Calculated properties

DFT (r2SCAN) gives SrCuAlSe3 [P21/m] a stiffness coefficient c46 of 1.6 GPa.
r2SCAN+rVV10 predicts that ErTmAg₂Te₄ [No. 35] has an atomic volume of 28 Å³/atom.
DFT (r2SCAN) predicts that Fe₂NiPt₃ [No. 65] has an Im ε_inter at ħω = 3 eV of 17 and an Im ε_inter at ħω = 5 eV of 6.3.
DFT (r2SCAN) predicts that W3Mo3B4 [Amm2] has a volume-normalised absorption cross-section of a small spherical particle in water over 400–700 nm of 15 μm²/μm³ and a volume-normalised absorption cross-section of a small spherical particle in water over 700–1350 nm of 3.3 μm²/μm³.
DFT (r2SCAN) predicts that Sr₃Ag₃Zn₂ [No. 63] has a mean net atomic charge of Sr from Bader analysis of 1.31 e, a mean net atomic charge of Ag from Bader analysis of -1.04 e and a mean net atomic charge of Zn from Bader analysis of -0.40 e.
r2SCAN+rVV10 predicts that Rb₅KBr₆ [No. 12] has a mean net atomic charge of Rb from Bader analysis of 0.84 e, a mean net atomic charge of K from Bader analysis of 0.85 e and a mean net atomic charge of Br from Bader analysis of -0.84 e.
DFT (r2SCAN) gives SrCaLa2Pt [P4/mmm] a principal component of the electric field gradient at the strontium site of -0.76 ×10²¹ V/m², a Sr-site field-gradient asymmetry parameter of 0.00, a Sr quadrupolar coupling magnitude of 5.58 MHz, a highest Sr NQR frequency of 0.930 MHz, a principal component of the electric field gradient at the calcium site of -6.20 ×10²¹ V/m² and a Ca-site field-gradient asymmetry parameter of 0.00.
DFT (r2SCAN) gives LaVSn [No. 129] a La 5d projected DOS at the Fermi level (states/eV per La atom) of 0.40, a La 4f projected DOS at the Fermi level (states/eV per La atom) of 0.029, a V 3d projected DOS at the Fermi level (states/eV per V atom) of 0.15, a Sn 5s projected DOS at the Fermi level (states/eV per Sn atom) of 0.002 and a Sn 5p projected DOS at the Fermi level (states/eV per Sn atom) of 0.12.
DFT (r2SCAN) gives Sc₂Co₃Pt [No. 166] a number of 3d electrons per scandium atom in filled states of 1.9, a centroid of the occupied Sc 3d PDOS (EF = 0) of -2.43 eV, a number of 3d electrons per cobalt atom in filled states of 7.8, a centroid of the occupied Co 3d PDOS (EF = 0) of -2.49 eV, a number of 5d electrons per platinum atom in filled states of 9.0 and a centroid of the occupied Pt 5d PDOS (EF = 0) of -4.20 eV.
r2SCAN+U predicts that Sr₆Co₃FeO₁₂ [No. 5] (remark: elastically unstable) has a D_calc of 5.50 g cm⁻³.
DFT (r2SCAN) predicts that Pr₃Si₂O₈Cl [No. 15] has a stiffness coefficient c46 of -0.9 GPa.
hybrid DFT (HSE06) gives Al2Se3 [Imm2] a calculated direct band gap of 2.38 eV and a calculated Eg (with SOC) of 2.38 eV. Measurements on Al2Se3 (defect wurtzite, P63mc) find a band gap of 3.1 eV (300 K).